rhombohedral PdNi3Se6 (space group R3) was studied in r²SCAN, where its density of states N(E) averaged over approximately E_F ± 0.4 eV equals 0.553 states/eV per atom.